Calculated properties

At the r²SCAN level, the Zr3As(041) surface (space group Cmcm, no. 63) shows a work function of 3.44 eV.

According to r²SCAN, the InNi4Ho(100) surface (space group F-43m, no. 216) (remark: on (100), nearest to Ho and Ni) has a kinetic barrier to dissociation of surface-bound NH3 with the r2SCAN meta-GGA of 0.76 eV, an E_TS for NH3 dissociation in r2SCAN of -0.3 eV and a r2SCAN energy of NH3 fragments coadsorbed on neighboring sites of -1.05 eV.

According to r²SCAN+D4, the (21-30) surface of LiTa2S6 (space group P-31m) has an IP of 5.98 eV.

At the r²SCAN+rVV10 level, beta-GaSe shows a density of 5.02 g/cm³, a ΔE vs. competing phases of -90 meV/atom and a cohesive energy of 3.54 eV atom⁻¹. In experiments on it, the density is 5.03 g/cm³ (hexagonal).

According to r²SCAN, AlPt2Mg (space group P4/mmm, no. 123) has a V/N of 14.8 Å³/atom.

According to HSE06 with spin-orbit coupling, AlZnHgCuTe4 (space group I-4, no. 82) has a theoretical band gap of 1.34 eV.

At the r²SCAN+rVV10 level, Sc3Bi2SbO12 (space group P2/c, no. 13) shows a V/N of 12.2 Å³/atom.

At the r²SCAN+U level, Ni3SiO5 (space group C2/m, no. 12) shows a highest magnetic moment on any atom of 1.70 μ_B, a magnetization of 0.00 T and a lowest energy among non-FM spin configurations, referenced to FM of -65 meV per magnetic atom.

At the GGA-PBEsol level, NdLa3Si4O5N6 (space group P2_13, no. 198) shows an E_f of -2.23 eV atom⁻¹.

According to r²SCAN, TiRh2Ge (space group I4/mmm, no. 139) has a net magnetization of 0.00 μ_B/atom.

According to r²SCAN+rVV10, the (110) surface of zinc-blende BePo (space group F-43m) has a χ (semilocal DFT) of 2.97 eV and a semi-local DFT ionization potential (IP) of 4.85 eV.

According to GGA-PBEsol, LaZn3As3 (space group C2/m) has a net magnetization of 0.00 μ_B/atom.